CdGa2SiAs4 (I-42m) by PET-OMat-S (machine-learned potential) => elastic constant C44 42.05 GPa, highest zone-centre vibration of the computed cell 366.2 cm⁻¹, Poisson's ratio (Hill average) 0.262, longitudinal speed of sound in a polycrystal 4.549 km/s, transverse speed of sound in a polycrystal 2.584 km/s, elastic Debye temperature 295.0 K
Ca4La2As3O2 (I4/mmm) by SevenNet-0 (machine-learned potential) => elastic constant C44 16.24 GPa, Poisson's ratio (Hill average) 0.335, longitudinal speed of sound in a polycrystal 4.462 km/s, transverse speed of sound in a polycrystal 2.224 km/s, elastic Debye temperature 259.1 K
Ti2RhC (R-3m) by SevenNet-0 (machine-learned potential) => elastic constant C44 58.53 GPa, Poisson's ratio (Hill average) 0.339, longitudinal speed of sound in a polycrystal 6.276 km/s, transverse speed of sound in a polycrystal 3.100 km/s, elastic Debye temperature 438.3 K
Ag9Cu (P4/mmm) by PET-OMAD-S (machine-learned potential) => elastic constant C44 57.36 GPa, Poisson's ratio (Hill average) 0.350, longitudinal speed of sound in a polycrystal 3.969 km/s, transverse speed of sound in a polycrystal 1.904 km/s, elastic Debye temperature 252.5 K
RuPtP (F-43m) by GGA-PBEsol => elastic constant C44 57.37 GPa, Poisson's ratio (Hill average) 0.334, longitudinal speed of sound in a polycrystal 5.555 km/s, transverse speed of sound in a polycrystal 2.771 km/s, elastic Debye temperature 381.9 K
Ga4AlSb5 (I-4) by PET-OMAD-S (machine-learned potential) => elastic constant C44 35.54 GPa, Poisson's ratio (Hill average) 0.266, Vickers hardness (empirical estimate) 4.071 GPa, longitudinal speed of sound in a polycrystal 3.990 km/s, transverse speed of sound in a polycrystal 2.255 km/s, elastic Debye temperature 244.0 K
Co2Cu2Al (R-3m) by MACE-MPA-0 (machine-learned potential) => elastic constant C44 48.48 GPa, Poisson's ratio (Hill average) 0.330, longitudinal speed of sound in a polycrystal 5.163 km/s, transverse speed of sound in a polycrystal 2.599 km/s, elastic Debye temperature 381.2 K
TiIrRhAl (Imm2) by MACE-MPA-0 (machine-learned potential) => elastic constant C44 107.9 GPa, Poisson's ratio (Hill average) 0.322, longitudinal speed of sound in a polycrystal 5.814 km/s, transverse speed of sound in a polycrystal 2.981 km/s, elastic Debye temperature 408.3 K
Mn7As4 (P-6m2) by PET-OMat-S (machine-learned potential) => elastic constant C44 41.93 GPa, highest zone-centre vibration of the computed cell 319.1 cm⁻¹, Poisson's ratio (Hill average) 0.335, longitudinal speed of sound in a polycrystal 4.651 km/s, transverse speed of sound in a polycrystal 2.317 km/s, elastic Debye temperature 321.1 K
La3Ni2N3P2 (I4/mmm) by SevenNet-0 (machine-learned potential) => elastic constant C44 58.32 GPa, Poisson's ratio (Hill average) 0.347, longitudinal speed of sound in a polycrystal 5.598 km/s, transverse speed of sound in a polycrystal 2.711 km/s, elastic Debye temperature 365.6 K
AlZn2SbO6 (R3) by GGA-PBEsol => elastic constant C44 88.10 GPa, Poisson's ratio (Hill average) 0.295, longitudinal speed of sound in a polycrystal 7.333 km/s, transverse speed of sound in a polycrystal 3.956 km/s, elastic Debye temperature 607.6 K
CoPdSb2 (P-3m1) by PET-OMat-S (machine-learned potential) => elastic constant C44 53.52 GPa, Poisson's ratio (Hill average) 0.336, longitudinal speed of sound in a polycrystal 4.371 km/s, transverse speed of sound in a polycrystal 2.175 km/s, elastic Debye temperature 272.9 K
LaNiRhSn2 (P4/nmm) by PET-OMat-S (machine-learned potential) => elastic constant C44 39.19 GPa, Poisson's ratio (Hill average) 0.338, longitudinal speed of sound in a polycrystal 4.156 km/s, transverse speed of sound in a polycrystal 2.057 km/s, elastic Debye temperature 248.3 K
Zr3Rh2PdAl3 (P-62m) by SevenNet-l3i5 (machine-learned potential) => elastic constant C44 30.42 GPa, Poisson's ratio (Hill average) 0.419, longitudinal speed of sound in a polycrystal 4.907 km/s, transverse speed of sound in a polycrystal 1.829 km/s, elastic Debye temperature 237.5 K
MoIr2Al (P4/mmm) by PET-OMAD-S (machine-learned potential) => elastic constant C44 184.8 GPa, Poisson's ratio (Hill average) 0.261, longitudinal speed of sound in a polycrystal 5.603 km/s, transverse speed of sound in a polycrystal 3.187 km/s, elastic Debye temperature 437.9 K
digallium pentatelluride (Ga2Te5) (I4/m) by r²SCAN => elastic constant C44 16.02 GPa, Poisson's ratio (Hill average) 0.139, longitudinal speed of sound in a polycrystal 2.753 km/s, transverse speed of sound in a polycrystal 1.782 km/s, elastic Debye temperature 182.0 K
Sr2NbO4 (I4/mmm) by MACE-MPA-0 (machine-learned potential) => elastic constant C44 41.12 GPa, Poisson's ratio (Hill average) 0.311, longitudinal speed of sound in a polycrystal 5.947 km/s, transverse speed of sound in a polycrystal 3.115 km/s, elastic Debye temperature 420.6 K
MgNi6As3P (P-6m2) by MACE-MPA-0 (machine-learned potential) => elastic constant C44 25.75 GPa, highest zone-centre vibration of the computed cell 312.1 cm⁻¹, energy of mixing from MgNi6As4 and MgNi6P4 in the P-6m2 structure -15.58 meV/atom, Poisson's ratio (Hill average) 0.392, longitudinal speed of sound in a polycrystal 4.993 km/s, transverse speed of sound in a polycrystal 2.108 km/s
KLiTe (P4/nmm) by r²SCAN => elastic constant C44 10.67 GPa, Poisson's ratio (Hill average) 0.247, longitudinal speed of sound in a polycrystal 3.452 km/s, transverse speed of sound in a polycrystal 2.001 km/s, elastic Debye temperature 212.7 K
MgCd4O5 (I4/m) by MACE-MPA-0 (machine-learned potential) => elastic constant C44 52.62 GPa, Poisson's ratio (Hill average) 0.327, longitudinal speed of sound in a polycrystal 5.153 km/s, transverse speed of sound in a polycrystal 2.614 km/s, elastic Debye temperature 372.3 K
BeCdSnSiP4 (I-4) by PET-OMat-S+D3(BJ) (machine-learned potential) => elastic constant C44 54.85 GPa, highest zone-centre vibration of the computed cell 527.6 cm⁻¹, energy of mixing from BeCdSn2P4 and BeCdSi2P4 in the I-4 structure 29.18 meV/atom, Poisson's ratio (Hill average) 0.276, longitudinal speed of sound in a polycrystal 5.764 km/s, transverse speed of sound in a polycrystal 3.205 km/s
Ca3NiAl3Si2 (P-62m) by PET-OMat-S (machine-learned potential) => elastic constant C44 71.50 GPa, Poisson's ratio (Hill average) 0.178, longitudinal speed of sound in a polycrystal 6.960 km/s, transverse speed of sound in a polycrystal 4.355 km/s, elastic Debye temperature 529.1 K
TiPd8 (I4/mmm) by MACE-MPA-0 (machine-learned potential) => elastic constant C44 87.62 GPa, Poisson's ratio (Hill average) 0.341, longitudinal speed of sound in a polycrystal 4.716 km/s, transverse speed of sound in a polycrystal 2.316 km/s, elastic Debye temperature 311.7 K
Ga6SbAs5 (P31m) by GGA-PBEsol => elastic constant C44 30.96 GPa, Poisson's ratio (Hill average) 0.258, Vickers hardness (empirical estimate) 5.830 GPa, longitudinal speed of sound in a polycrystal 4.725 km/s, transverse speed of sound in a polycrystal 2.698 km/s, elastic Debye temperature 310.0 K